Calculated properties

unsupported (110) slab of rutile TiO$_{2}$ (space group P42/mnm) containing 6 cation layers, 2x1 cell, bare film, Ca-doped at 1 Ti sites with 1 O vacancy, cell area 38 Å², dopants in the 2nd cation layer | LDA on r2SCAN+rVV10 geometries (remark: not checked against measurements; includes a move of the O vacancy to the surface) | solution energy (taking up rock-salt CaO and giving off rutile TiO2) 1.546 eV per Ca | change in E$_{vac}$(dopant side) − E$_{vac}$(far side) due to doping -0.24 eV
triniobium aluminide (space group Pm-3n, #223), freestanding 0.2-nm-thick (100)-oriented thin film, 1 atomic layer, Al/Nb termination on both faces | PBEsol on rescaled r2SCAN geometries (remark: not checked against measurements) | energy ΔE above the bulk crystal at T = 0 K with Al metal as the reservoir for atoms in excess of stoichiometry 2.717 eV/atom | 0 K surface excess energy per nominal area with a metallic Al reservoir for off-stoichiometric atoms 2.45 J/m2
SiO$_{2}$ on the (0001) and (000-1) surfaces of 4H-SiC, C atom (bonded to 3 Si at 1.77 to 1.78 Å; 2.1 Å from the defect's centre; 5.9 Å into the 4H-SiC from the interface at the C face (000-1) of 4H-SiC) at a Si vacancy (charge -3; spin moment 1 μB; 3.8 Å into the 4H-SiC from the interface at the C face (000-1) of 4H-SiC) in a stack | r2SCAN ΔSCF on HSE06 geometries (remark: atoms' shifts narrowly missed their lab check; one small model of the interface; the mean of any spin-split line) | C 1s chemical shift relative to the same atom in the absence of the defect -3.08 eV
gaseous Rh(CH3S)F5 | ωB97X-D3(BJ) (remark: spin-contaminated; a ground state's spin is unsure; a species has a lower, rearranged form) | magnitude of the dipole moment 7.67 D
iridium (space group Fm-3m, #225), F-O pair (both atoms off-center substitutionals on Ir sites), 108-atom supercell, d(F–O) = 2.36 Å, site separation 2.72 Å, no common host neighbours, F coordinated by 3 Ir, O by 2 Ir | r2SCAN meta-GGA | V$_{rel}$(pair) − ΣV_rel(isolated defects) -0.3 Å^3 | maximum host-atom displacement 0.08 angstrom | Bader charge on F -0.63 e | minimum F-Ir distance 2.22 angstrom | off-center displacement of F 0.70 angstrom | Bader charge on O -0.73 e
acetic-acid-assisted wet-etch step in which water cleaves the Si-O bond of SiF$_{3}$-OSi(OH)$_{3}$, a cluster representing SiO$_{2}$, with 3 extra explicit water molecules and 1 M etchant, via an associative route other than the lowest route identified | ωB97M-V/SMD//B3LYP-D4 (remark: this method missed its lab check) | overall free-energy barrier ΔG‡ (25 °C, largest climb from the reactants or any earlier minimum) 37.0 kJ/mol
non-crystalline In–Ga–Zn oxide with [In]:[Ga]:[Zn] = 1:3:6, O atom (bonded to 1 Ga and 2 Zn; 3.54 Å from the defect) at an O vacancy holding one H (charge -1; as H on metal; the missing O was bonded to 2 Ga and 2 Zn; nearest metals Zn at 1.8 Å, Zn at 2.2 Å, Ga at 2.7 Å, Ga at 3.1 Å and Ga at 3.4 Å) | LAK on r2SCAN geometries (remark: such values missed their lab check; a learned potential made the glass; it may ionize in a larger cell; metals trap two of the electrons, and in HSE06 such forms are almost never as stable as charge +1; the sign means little, as η is near 1) | ¹⁷O NMR quadrupolar coupling parameter C_Q 4.04 MHz
gaseous SeF4, name: selenium tetrafluoride | G0W0@ωB97X-D3(BJ)//ωB97X-D3(BJ) | negative of the energy of occupied level 7 relative to vacuum, counted from the highest, degenerate levels grouped 19.6 eV
(0001)-oriented AlN with three-quarters of a monolayer of fluorine atoms, referenced to the topmost aluminum layer, C atom (bonded to 3 H and O) of intact adsorbed MeOH, θ = 1.00 nm⁻² | PBEsol ΔSCF on r2SCAN+rVV10 geometries (remark: its lab check passed, but had no case like this; the slab has an unscreened polarization field; the slab's own field lowers the top's lines by roughly 0.55 eV against the substrate's; a bond of the surface opens) | E$_{B}$(C 1s) (adsorbate-free surface E$_{vac}$ = 0, calibrated to one experimental line) 292.60 eV
monoclinic hafnium oxide, complex formed by a La atom occupying a Hf lattice site and the Cu interstitial, charge -1, spin 1/2, about C1 symmetry, nucleus: Cu with 3 O at 1.94 to 2.23 Å and 4 Hf at 2.59 to 2.77 Å, part of the defect and with the most spin | HSE06 hybrid DFT (remark: this charge is never the stable one) | atomic spin population (Voronoi partitioning) 0.268 electrons | atomic s spin population ρ$_{s}$ (PAW sphere) 0.069 electrons | p-orbital spin population in the atom's PAW sphere 0.030 electrons | d contribution to the site's PAW-sphere spin magnetisation 0.031 electrons
isolated Cu adatom on 2 ML of pseudomorphic Ag on Pt(111) | transition-state theory on RPBE with PBEsol's prefactor (remark: not checked against measurements; the added element's arrangement is assumed; only a scale, as the barrier is under 3 kT) | jump rate per path along the easiest diffusion direction at 25 °C 7.3e+11 s⁻¹ | jump rate per path along the easiest diffusion direction at 100 °C 8.9e+11 s⁻¹ | jump rate per path along the easiest diffusion direction at 250 °C 1.1e+12 s⁻¹ | jump rate per path along the easiest diffusion direction at 400 °C 1.3e+12 s⁻¹
aqueous cleavage of the Sc-O bond of Sc(OH)$_{2}$(H$_{2}$O)-OSi(OH)$_{3}$ (a cluster model of a silicate of Sc) by water, microsolvated by 3 additional waters, hydrolysis in pure water | LC-ωPBE-D3(BJ)/SMD//B3LYP-D4 (remark: this method missed its lab check; the metal has fewer neighbors than in many solids, so may react far more easily than its film; the metal may hold too few waters; ωB97M-V's barriers on metals are below measured ones; forms with a further bridge, which can be much lower, were left out) | overall free-energy barrier ΔG‡ (25 °C, largest climb from the reactants or any earlier minimum) 52.9 kJ/mol | base-10 logarithm of the per-bond Eyring rate (s⁻¹) in neat water at 25 °C 3.5
dicobalt hexacarbonyl tert-butylacetylene adsorbed on bare GaAs(110), molecular adsorption, coverage 0.74 nm⁻² | RPBE-D3//r2SCAN+rVV10 (remark: the same calculation in r2SCAN+rVV10 missed its lab check) | E$_{ads}$ (negative for stable adsorption) -0.75 eV
V-doped 3C-SiC (F-43m) with 6.25% of the Si sites substituted (3.0×10²¹ cm⁻³), periodic impurity array (q = 0), undoped r2SCAN latt. params., site sym. -42m, w/o SOC | HSE06 on r2SCAN geometries (remark: not checked against measurements; another form is close in energy, and other methods may prefer it; one dopant per cell can't show mixed charge states) | number of free carriers each dopant contributes to the host bands 0.00
loss of one H atom from adsorbed AlHI$_{2}$ to the surface, forming AlI$_{2}$* and H*, on Al-terminated NiAl(100) | harmonic transition-state theory on rev-vdW-DF2 (remark: this method missed its lab check on barriers; an adsorbate has partly split) | base-10 logarithm of the per-site reverse rate constant in s⁻¹ at 300 °C and unit coverages 8.2
surface reaction SiCl$_{3}$F_ads → SiCl$_{3}$_ads + F_ads on NiSi(010) terminated by both Ni and Si atoms (axis convention b < a < c) | harmonic transition-state theory on RPBE//rev-vdW-DF2 (remark: only an estimate, as no saddle converged) | base-10 logarithm of the per-site reverse rate constant in s⁻¹ at 300 °C and unit coverages 0.2 | log10 of the reactive sticking coefficient at 300 °C -13.0
non-crystalline In–Ga–Zn oxide with [In]:[Ga]:[Zn] = 4:2:3, O atom (neighbours Ga at 1.80 Å (which has 4 O), Zn at 2.02 Å (5 O), In at 2.05 Å (5 O)), pristine structure from quench run 5, 1 eV line broadening, absolute energy scale set by the measured peak of ZnO | r2SCAN with half a core hole (remark: such values missed their lab check; a learned potential made the glass) | O K-edge absorption threshold (taken at a cross-section of 0.25 Mb) 531.37 eV | O K-edge XAS centroid (528–548 eV) 539.25 eV | photon energy of the 1st of 5 absorption maxima at the oxygen K edge 532.8 eV | O K-edge NEXAFS peak energy (2nd peak out of 5) 535.9 eV | photon energy at the 3rd of 5 O K-edge absorption maxima 537.7 eV | O K-edge XANES peak energy (peak 4 of 5) 540.7 eV
gas-phase abstraction Ir(EtCp)(CO)2 + H → Ir(cyclo[C(CH2CH2)CHCHCHCH])(CO)2 + H2 | r2SCAN-D4//ωB97X-D3(BJ) (remark: the same calculation in ωB97M-V missed its lab check on transition metals' reaction enthalpies) | ΔH$_{rxn}$ at 298 K -25.9 kJ/mol
amorphous InGaO_x (In/Ga = 1/2), O atom (bonded to 1 In and 2 Ga; 2.66 Å from the defect) at an O vacancy holding two H (charge 0; as two H on metals; the missing O was bonded to 2 In and 1 Ga; nearest metals Ga at 1.9 Å, Ga at 2.7 Å, In at 2.9 Å, Ga at 3.2 Å and In at 3.3 Å) | r2SCAN meta-GGA (remark: such values missed their lab check; a learned potential made the glass) | ¹⁷O NMR quadrupolar coupling parameter C_Q 5.19 MHz | asymmetry parameter η of the electric field gradient tensor 0.22
orthorhombic (Pca2_1) Hf$_{0.5}$Zr$_{0.5}$O$_{2}$(001) ferroelectric capacitor with Ti-terminated TiN(111) electrodes at zero bias, 8 cation planes thick, ordered alloy, rock-salt TiN strained to fit the film, abrupt single-domain model, polarization counted from cubic fluorite, polarized from bottom to top, with one added H atom in the bottom electrode, one per 79 Å², neutral cell, planes counted from the interface that the polarization points away from | r2SCAN+rVV10 (remark: not checked against measurements; the film became distorted at an interface) | out-of-plane polar displacement of cations relative to anions in cation layer 2 0.25 angstrom | out-of-plane polar displacement of cations relative to anions in cation layer 3 0.26 angstrom | out-of-plane polar displacement of cations relative to anions in cation layer 4 0.27 angstrom | out-of-plane polar displacement of cations relative to anions in cation layer 5 0.26 angstrom | out-of-plane polar displacement of cations relative to anions in cation layer 6 0.26 angstrom | out-of-plane polar displacement of cations relative to anions in cation layer 7 0.18 angstrom
clean (2×2) adatom-reconstructed Si(111) surface, with rest atoms, after uptake of 15.6 Br atoms/nm², reaction Br(g) → Br(surface), 1.53 nm² surface cell | rev-vdW-DF2//r2SCAN+rVV10 (remark: r2SCAN+rVV10 missed its lab check on metals; a rebuilt layer, which a real surface needn't reach) | mean differential reaction energy over the range from zero to this coverage -2.68 eV
diamond-cubic germanium, complex formed by substitutional N and substitutional Sn, at the measured lattice, charge +1, C3v symmetry, atom: the defect's N, with 3 Ge and 1 Sn as neighbours | r2SCAN meta-GGA | largest wavenumber from the one-atom partial Hessian (rest of the lattice frozen) 406 cm-1 | Einstein-oscillator wavenumber ν̃_E for one atom vibrating along its second-stiffest axis in an otherwise rigid lattice 386 cm-1 | lowest principal Einstein frequency of the atom with the rest of the lattice held fixed 385 cm-1
bare W(110), surface W atom (bonded to H and 10 W; level with the adsorbate-free surface's top heavy atom; one of 2 alike) beside the adsorbed product of the step NMe2* → MeN=CH2* + H* (earlier: NMe2 is adsorbed alone), coverage 0.88 per nm² | r2SCAN+rVV10 (remark: the product may have lower forms) | d_W-H 1.91 angstrom | shortest W–W bond 2.68 angstrom | W-W bond length (max) 3.17 angstrom
reaction Mo((CH$_{3}$)$_{3}$CN)2(N(CH$_{3}$)$_{2}$)2* → Mo((CH$_{3}$)$_{3}$CN)(N(CH$_{3}$)$_{2}$)2* + (CH$_{3}$)$_{3}$CN* on Mo(321) precovered with 9.0 NH per nm², surface cell area 1.67 nm² | r2SCAN+rVV10//rev-vdW-DF2 (remark: the same calculation in rev-vdW-DF2 missed its lab check on clean surfaces' barriers; the layer rearranges into a higher form than its reference, and a lower one may exist; it may split as it lands; the barrier may be far too high, as the path may not begin at the reactant's lowest pose; the search may have missed a lower arrangement of the layer; DFT didn't follow the whole path) | E$_{a}$ from the adsorbed reactant 2.47 eV